r2SCAN+rVV10 run on pristine ruthenium (0001) substrate, C atom (in CH3; bonded to 3 H, and to 3 Ru of the surface; one of 2 alike) of reacted InMe3 (split into CH3In (on Ru) and 2 × CH3 (on Ru)), surface concentration Γ = 0.99 nm⁻² (remark: other products may be lower) finished: minimum C–H bond length = 1.11 angstrom, max. C-H bond distance = 1.12 angstrom, C–Ru(surf) bond length = 2.29 angstrom, Δz above the uppermost heavy atom of the adsorbate-free surface = 1.7 angstrom
r2SCAN ΔSCF on r2SCAN+rVV10 geometries run on Ir(111)-(2×2) with 0.25 ML of O in fcc sites, C atom (bonded to 3 H and N; one of 8 alike) of intact adsorbed Hf(NMe2)4, surface concentration Γ = 0.98 nm⁻² (remark: not checked against measurements) finished: ΔBE(C 1s) vs. C bonded to 3 H and N in Hf(NMe2)4(g) after adding Φ of the adsorbate-free surface = -0.90 eV, initial-state contribution to the C 1s core-level shift relative to C bonded to 3 H and N in gas-phase Hf(NMe2)4, with the work function of the adsorbate-free surface added = 1.23 eV, final-state (screening) part of the C 1s shift (relative to C bonded to 3 H and N in gaseous Hf(NMe2)4, after adding the adsorbate-free surface's work function) = -2.13 eV
transition-state theory on rev-vdW-DF2//r2SCAN+rVV10 run on a-SiO2 (4.1 OH/nm²), reaction O-H* + HfCp(NMe2)3 → O-Hf(C5H5)(NMe2)2* + HNMe2 (HfCp(NMe2)3 = (cyclopentadienyl)tris(dimethylamido)hafnium) at a full inhibitor layer of butanoic acid (bound by nPrCOOH + OH* → C4H7O2* + H2O; 3.4 per nm²), less one molecule per cell,, 1.45 nm² supercell, gas pressure 10 Pa (remark: not checked against measurements; from a constrained structure, not a true saddle; one patch of a glass that a learned potential made; the slab has a lower form; with estimated vibrations) finished: log10 of the surface reaction rate constant relative to the adsorbed state, k in s⁻¹, T = 250 °C = 11.5, lg(k_rev/s⁻¹), T = 250 °C = 7.3, decadic logarithm of the reaction probability per incident molecule at 250 °C = 0.0
r²SCAN run on amorphous InGaZnO4 of low density (5.53 g/cm³), O atom (bonded to 2 Ga and 2 Zn; 3.79 Å from the defect) at an O vacancy holding one H (charge +1; as H on metal; the missing O was bonded to 1 In and 2 Zn; nearest metals Zn at 1.5 Å, Zn at 1.6 Å, In at 2.5 Å, Ga at 2.9 Å and Zn at 3.4 Å) (remark: such values missed their lab check; a learned potential made the glass) finished: ¹⁷O quadrupole coupling constant (C_Q) = -2.42 MHz, electric-field-gradient (EFG) asymmetry η = 0.73
ωB97M-V//ωB97X-D3(BJ) run on the gas-phase dissociation AlMe(iBu) → Al(iBu) + CH3 (remark: not checked against measurements) finished: bond dissociation energy (BDE) at 0 K = 1.84 eV
RPBE//r2SCAN+rVV10 run on Si(111):H with one H per top Si, etch step Cl(g) → Cl (on the site's own Si), with none of the surface's bonds parted (the first reaction of Cl• near the Si-Si back bond of (*Si)3SiCl), surface unit cell of 1.15 nm² (remark: not checked against measurements; its electronic state is in doubt; without the halogen atom's spin-orbit coupling) finished: reaction energy relative to the separated reactants = -0.85 eV
PBE0-D3(BJ)//ωB97X-D3(BJ) run on the gas-phase dissociative ionization e⁻ + GeCl3(NEt2) → GeCl3⁺ + NEt2 + 2 e⁻ (remark: not checked against measurements) finished: thermodynamic threshold (T = 0 K) = 11.41 eV
HSE06+rVV10 on r2SCAN+rVV10 geometries run on single Ni atom on freestanding graphene with a divacancy whose 4 edge carbons each bind a single H (remark: the same calculation in r2SCAN+rVV10 missed its lab check) finished: E_sheet + E_free atom − E_sheet+atom at the most stable site = 1.33 eV, energy of the transition state for crossing the sheet, with the free atom as zero = -0.49 eV, ΔE at the most stable site, relative to an adatom on the defect-free sheet = -0.76 eV, energy change from an adatom on the pristine sheet to the transition state for crossing the sheet = 0.08 eV
transition-state theory with Eckart tunneling on PBE0-D3(BJ)//ωB97X-D3(BJ) (ωB97X-V for some structures) run on gas-phase silyl group transfer between MoCl5 and SiH4 producing Mo(SiH3)Cl4 and HCl (remark: not checked against measurements) finished: log₁₀ of the rate coefficient in cm³ molecule⁻¹ s⁻¹ at 100 °C in the high-pressure limit = -23.2, log₁₀ of the rate coefficient in cm³ molecule⁻¹ s⁻¹ at 200 °C in the high-pressure limit = -21.1, log₁₀ of the rate coefficient in cm³ molecule⁻¹ s⁻¹ at 300 °C in the high-pressure limit = -19.6, log₁₀ of the rate coefficient in cm³ molecule⁻¹ s⁻¹ at 400 °C in the high-pressure limit = -18.6
r2SCAN ΔSCF run on monoclinic hafnium(IV) oxide, native oxygen interstitial, charge +2, atom: Hf with 8 O at 2.04 to 2.27 Å, 2.3 Å from the defect (remark: such values missed their lab check, which had only other elements; the frozen core may make Hf's shifts 10 to 20% too large) finished: Hf 4f core-level shift relative to the perfect crystal = 0.75 eV, Hf 4f BE shift due to initial-state effects, relative to the perfect lattice = 0.77 eV, screening contribution to the Hf 4f binding-energy shift with respect to the pristine crystal = -0.02 eV
LAK on r2SCAN geometries run on In2O3 (amorphous), In atom (bonded to 5 O at 2.07 to 2.32 Å) (the higher in coupling of 2 such), sample 2, generated by quenching, no defect introduced (remark: such values missed their lab check, which had only other elements; a learned potential made the glass; the sign means little, as η is near 1) finished: ¹¹⁵In NQCC (C_Q) = 201 MHz
rev-vdW-DF2//r2SCAN+rVV10 run on AlCl3/fluorinated β-Ga2O3(010) (F_t 2.9 nm⁻², F_br 8.7 nm⁻²), non-dissociative adsorption, θ = 0.73 nm⁻² (remark: not checked against measurements; the surface is metastable, as it has a lower form) finished: energy of adsorption from half an isolated Al2Cl6 molecule = -1.53 eV
transition-state theory on optB88-vdW//r2SCAN+rVV10 run on a-Al2O3 (7.2 OH/nm²), MoCl5 adsorbed on a full inhibitor layer of acetylacetone (enol) (bound by Hacac + OH* → C5H7O2* + H2O; 3.6 per nm²), less one molecule per cell,, 1.11 nm² surface unit cell (remark: not checked against measurements; a better pose may have been missed; one patch of a glass that a learned potential made; the adsorbed precursor has a lower state, perhaps behind a barrier; the slab has a lower form; with estimated vibrations) finished: activation energy of non-dissociative desorption at 400 °C (Arrhenius) = 0.77 eV, 250 °C rate constant for desorption as the intact molecule, as log10(k/s⁻¹) = 9.0, 400 °C rate constant for desorption as the intact molecule, as log10(k/s⁻¹) = 10.7, 550 °C rate constant for desorption as the intact molecule, as log10(k/s⁻¹) = 11.8
CCSD(T) with measured sublimation enthalpies and rev-vdW-DF2's formation energy of the solid run on reaction Al(CH3CH(CH2)CH3)3(g) + Rh(CH2CHCH2)(CO)2(g) → RhAl(s) + 3 CH3C(CH2)CH3(g) + 1/2 CH3CHCH2(g) + 1/2 CH2CCH2(g) + 2 CO(g) + 3/2 H2(g) finished: heat of reaction at 298 K (ΔH) = 0.59 eV
optB88-vdW//r2SCAN+rVV10 run on Si0.5Ge0.5(100)-(2×1):H (1 H per dimer atom), reaction Si-H* + BuSH → Si-SBu* + H2 (BuSH = butanethiol), 1.22 nm² surface unit cell (remark: not checked against measurements; one random arrangement of the alloy) finished: reaction energy from the separated reactants to the adsorbed products = -1.00 eV, reaction energy from the separated reactants to the separated products = -0.93 eV, gaseous product desorption energy = 0.07 eV
r2SCAN-D4//ωB97X-D3(BJ) run on gaseous GaH(NEtMe), name: (ethylmethylamido)hydridogallium (remark: not checked against measurements) finished: IP_vert = 7.63 eV, AIE = 6.37 eV, vertical electron affinity = 0.66 eV, adiabatic electron affinity = 1.25 eV, VDE of the anion = 1.59 eV
GGA-PBEsol run on cobalt metal in Fm-3m, unsupported (111) film with a thickness of 2.2 nm, made, 11-layer slab at 300 K, current in the [1-21] direction (remark: not checked against measurements) finished: width-normalised Sharvin conductance G_Sh/W = 36.3 G₀/nm, ballistic conductance per unit area = 1.28 ×10¹⁵ S/m², ratio of ballistic conductance per cross-sectional area to that of the bulk = 0.763, fraction of bulk conductivity at the same constant scattering time = 0.778, majority-spin fraction of the ballistic conductance = 38 %
PBEsol ΔSCF on r2SCAN geometries run on hafnium(IV) silicate in I4_1/amd, oxygen–hafnium divacancy, charge -2, atom: Hf with 7 O at 1.97 to 2.42 Å, 2.3 Å from the defect (remark: such values missed their lab check, which had only other elements; the frozen core may make Hf's shifts 10 to 20% too large) finished: Hf 4f core-level shift relative to the perfect crystal = -0.40 eV
r2SCAN+rVV10 run on hexafluoroacetylacetone (enol) adsorbed on bare CoSi2(111), ending in a Si-Co-Si trilayer, coverage 0.91 per nm², intact finished: Bader net charge on the adsorbed molecule or its fragments = -1.80 e, work function change upon adsorption = 0.20 eV
optB86b-vdW run on antiparallel bilayer of WSi2N4 in AbBcBbA BaAcAaB stacking, site letters run upward through the stack, cations lowercase and anions uppercase (remark: not checked against measurements) finished: interlayer shear frequency ω_S in the rigid-layer model = 20.6 cm-1, LB mode frequency (rigid-layer approximation) = 29.0 cm-1
HSE run on wurtzite GaN with 4.17% Be and 4.17% Ti on the cation sublattice, stress-free, Ga44Be2Ti2N48 SQS supercell, one configuration (remark: this method missed its lab check) finished: calculated band-gap energy (counting any defect levels) = 3.39 eV
rev-vdW-DF2 run on Ta(C2H5)I4 adsorbed on the Al-terminated Al3Ta(110) surface finished: shortest Ta–Al bond length between adsorbate and surface = 2.80 angstrom, d_min(Ta_ads-Ta_surf) = 2.86 angstrom, shortest C–Al bond length between adsorbate and surface = 2.07 angstrom, shortest I–Al bond length between adsorbate and surface = 2.66 angstrom, adsorbate Ta–C bond length = 2.47 angstrom, adsorbate Ta–H bond length = 2.15 angstrom
r²SCAN run on amorphous In-Zn oxide (In:Zn = 5:1), In atom (bonded to 5 O at 2.09 to 2.26 Å), defect-free, quenched sample 2 (remark: such values missed their lab check, which had only other elements; a learned potential made the glass) finished: ¹¹⁵In NQCC (C_Q) = 203 MHz, electric-field-gradient (EFG) asymmetry η = 0.34
r2SCAN+rVV10 run on adsorbed GaCl3 on clean NiAl(110), non-dissociative adsorption, θ = 1.08 nm⁻² (remark: at best metastable, as a reacted form is lower in r2SCAN+rVV10) finished: Bader net charge on the adsorbed molecule or its fragments = -0.92 e, work function change upon adsorption = 0.71 eV
r2SCAN+rVV10 run on Zn-doped m-Hf0.5Zr0.5O2 (P21/c), 6.25 cat% Zn, with 3.12% compensating O vacancies, stress-free, Hf15Zr15Zn2O62 SQS supercell, one configuration finished: mean Bader charge on Zn atoms = 1.37 e, mean Bader charge on Hf atoms = 2.72 e, mean Bader charge on Zr atoms = 2.68 e, mean Bader charge on O atoms = -1.35 e
DD-PBE0 + transition-state theory with r2SCAN prefactors run on vacant O site in amorphous Ga–Zn oxide (Ga:Zn = 2:1), mean of the values at the individual sites (remark: a learned potential made the glass; not checked against measurements; in r2SCAN it would probably ionise first at most sites; a larger cell would probably lower r2SCAN's barrier at some sites) finished: log₁₀ Γ_v (Γ_v in s⁻¹), minimum-barrier vacancy hop, charge 0, T = 100 °C = -12.6, log₁₀ Γ_v (Γ_v in s⁻¹), minimum-barrier vacancy hop, charge 0, T = 250 °C = -5.0, log₁₀ Γ_v (Γ_v in s⁻¹), minimum-barrier vacancy hop, charge 0, T = 400 °C = -0.8
DD-r2SCAN run on β-Si3N4 in P63/m, Sn on Si's site, in its lowest form at each charge (remark: not checked against measurements) finished: E(0/2−) - E_VBM = 4.88 eV, pressure dependence of the (0/-2) level above E_V, d(E_T − E_V)/dP = -4 meV/GPa, pressure coefficient of the (0/-2) transition level relative to the conduction band, as depth below the CBM = 18 meV/GPa
transition-state theory on r2SCAN+rVV10 run on non-crystalline SiOCN with 11 atom % H (represented by Si40O40N18C10H14), one Ar atom, at the limiting constriction of one cell, ringed by 8 Si, 1 C, 2 N and 5 O atoms, centre 2.12 Å from the nearest atom of the unperturbed matrix, nearest contact Ar–H at 2.34 Å (remark: not checked against measurements; the glass is a bond-switching model; may hold only below about 10^5 Pa; uncertain by an order of magnitude or more; a real film may be far more permeable) finished: log10 permeability coefficient (mol m⁻¹ s⁻¹ Pa⁻¹) for that cell at 25 °C, dilute gas = -22.4
r2SCAN-D4//PBE0-D3(BJ) run on gas-phase reaction IrH(PF3)4 + NH3 → Ir(NH2)(PF3)4 + H2 (remark: not checked against measurements; a species has a lower, rearranged form) finished: heat of reaction at 298 K (ΔH, negative if exothermic) = 120.0 kJ/mol
DFT-LDA run on wurtzite GaN with 25% Sr and 25% Zr on the cation sublattice, zero stress, single Ga24Sr12Zr12N48 SQS, monodomain state (remark: the same calculation in r2SCAN+rVV10 missed its lab check) finished: d33 piezoelectric coefficient = 20.8 pm/V, d31 piezoelectric coefficient = -7.8 pm/V, d15 piezoelectric coefficient = -7.6 pm/V, effective d33,f of a film clamped by its substrate, along c = 11.87 pm/V
ωB97X-D3(BJ) run on gaseous AlCl3(thf), name: trichloro(tetrahydrofuran)aluminium finished: largest Cl–Al–O bond angle = 103 deg
HSE06 on r2SCAN+rVV10 geometries run on Lu-substituted GaN in the layered hexagonal phase, kept flat, with Lu at 8.33% cation-site occupancy, lattice-matched in plane to wurtzite (0001), biaxially strained by +1%, one SQS supercell (Ga44Lu4N48) (remark: not checked against measurements) finished: total energy relative to the wurtzite-structure film = 471.1 meV per formula unit